With r2SCAN with HSE06 band edges, we obtain for ZrGe₂/GaN(0001) (remark: this method failed its lab check) a ΦBn of 0.78 eV and a ΦBp of 2.37 eV.

Calculations on Lu5Si3 on 6H-SiC(0001) with r2SCAN with HSE06 band edges (remark: this method failed its lab check) yield a ΦBn of 1.17 eV and a ΦBp of 1.74 eV.

With r2SCAN+rVV10, we obtain for P4/mmm TiAl(001) on P-3m1 CaCd2As2(10-11) a minimum distance across the interface d_min of 2.54 Å and a dipole potential step across the interface of 1.23 eV.

Calculations on Ni2B on O-terminated diamond(111) with r2SCAN with HSE06 band edges (remark: this method failed its lab check) yield a ΦBn of 2.28 eV and a ΦBp of 3.01 eV.

Calculations on an InP(111)B/AlAs(111)A stack, coincidence cell 3 with r2SCAN+rVV10 yield a work of separation W_sep of 2.64 J m⁻², a closest atomic contact across the interface of 2.37 Å and a potential energy step across the interfacial dipole layer of 0.44 eV.

With a dielectric-dependent hybrid + SOC, we obtain for the junction between SrTiO₃ and CaSnO₃ on SrTiO₃(001) a hole barrier from the first layer into the second layer of 1.109 eV, a calculated energy gap of the first layer of 3.447 eV and a calculated energy gap of the second layer of 5.189 eV.

With dielectric-dependent PBE0, we obtain for Sc₀.₆Zr₀.₄O₁.₇ in contact with 4H-SiC (remark: a learned potential made the glass) a calculated band-gap energy of the gate insulator of 5.636 eV.

Calculations on V₃Si/AlP(110) with r2SCAN with HSE06 band edges (remark: this method failed a lab check: a barrier's change between two contacts on one III–V crystal; this method failed a lab check: a barrier's change between two nitrides or other such compounds on Si or Ge) yield a ΦBn of 0.79 eV and a ΦBp of 1.47 eV.

Calculations on VNi₂/diamond(111) with r2SCAN meta-GGA yield an interfacial energy of 3.14 J m⁻².

With r2SCAN+rVV10, we obtain for Fd-3m TiW(110) [bcc (110)] on P21/m Bi2In4S9(001) a minimum distance across the interface d_min of 2.31 Å and a dipole potential step across the interface of 0.60 eV.

Calculations on the crystalline Mo₃ZrC₄–HfSiO₄ interface with r2SCAN meta-GGA (remark: a learned potential made the glass; this method failed its lab check) yield a gate electrode EWF of 4.360 eV.

With a dielectric-dependent hybrid + SOC, we obtain for the junction between β-AlGaO₃ and β-Al₀.₂₅In₀.₂₅Ga₁.₅O₃ on β-Ga₂O₃(010) (remark: this method failed a lab check: barrier for holes) a hole barrier from the first layer into the second layer of 0.003 eV.

Calculations on TiSi/Si(100), with B segregated at the interface with r2SCAN with HSE06 band edges (remark: this method failed its lab check) yield a ΦBn of 0.42 eV and a ΦBp of 0.70 eV.

Calculations on Pd(111) bonded to La₂SiO₅(100) with r2SCAN+rVV10 yield a vertical distance across the interface of 2.27 Å.

With r2SCAN+rVV10, we obtain for an YPt₂(111)/Ag₂SeO₄(001) stack (remark: this method failed a lab check: work of separation) an ideal work of separation of 4.54 J m⁻².

Calculations on 1L-PdS₂/1T-TaSe₂ with r2SCAN+rVV10 with HSE06 band edges (remark: this method failed a lab check: a barrier's change between two contacts, against spectra) yield a ΦBn of 1.067 eV and a ΦBp of 1.17 eV.

With r2SCAN with hybrid band edges, we obtain for Ba₀.₈Y₀.₂O₁.₁ in contact with GaN (remark: a learned potential made the glass; this method failed a lab check: barrier for electrons) an electron barrier from the semiconductor into the insulator of 1.098 eV.

With r2SCAN with HSE06 band edges, we obtain for Ti₂AlC/InGaP₂(001) (remark: this method failed a lab check: a barrier's change between two contacts on one III–V crystal; this method failed a lab check: a barrier's change between two nitrides or other such compounds on Si or Ge) a ΦBn of 0.50 eV and a ΦBp of 1.23 eV.

With r2SCAN+rVV10, we obtain for Pm-3n V3Si(100) on Fm-3m Cs2TeCl6(100) (remark: this method failed a lab check: work of separation) an ideal work of separation of 0.56 J m⁻².

Calculations on the junction between β-Al₀.₇₅In₀.₅Ga₀.₇₅O₃ and β-AlGaO₃ on β-Ga₂O₃(2̄01) with a dielectric-dependent hybrid + SOC yield an electron barrier from the first layer into the second layer of 0.611 eV, a calculated energy gap of the first layer of 4.969 eV and a calculated energy gap of the second layer of 6.054 eV.

With r2SCAN with HSE06 band edges, we obtain for the crystalline ZrC–HfSiO₄ interface, with 7 interfacial O atoms per nm² (remark: a learned potential made the glass; doubtful) a ΦBp of 4.719 eV.

With r2SCAN+rVV10 with HSE06 band edges, we obtain for 1L-ZrSe₃/PdTe₂ (remark: this method failed a lab check: a barrier's change between two contacts, against spectra) a ΦBn of 0.403 eV and a ΦBp of 0.821 eV.

With r2SCAN meta-GGA, we obtain for Y₃Ge₅/ZnO(0001̄) an interfacial energy of -3.83 J m⁻².

Calculations on BiLu on amorphous ZrO2 with r2SCAN with HSE06 band edges (remark: a learned potential made the glass; doubtful) yield a ΦBp of 4.345 eV.